Calculated properties

amorphous InGaZnO4, Ga atom (with a share of the trapped electrons; neighbours O at 1.90, 1.93 and 1.94 Å; nearest metal Zn at 2.49 Å; 3.8 Å from the defect) at an O vacancy (charge 0; the missing O was bonded to 2 Ga and 1 Zn; nearest metals Ga at 2.3 Å, Zn at 2.7 Å, Ga at 3.1 Å, Ga at 3.2 Å and Zn at 3.5 Å)
functional: r2SCAN ΔSCF
remark: not checked against measurements; a learned potential made the glass; includes a lasting rearrangement of the glass
core-level Ga 2p binding-energy shift (relative to its element's mean in the defect-free film): -0.72 eV